Formula & Space group & System & Method & Surface energy [J/m²] \\
\hline
Sn1 Te4 Y2 & C2/m & (001) surface, 13.5 Å slab & DFT-PBEsol & 0.89 \\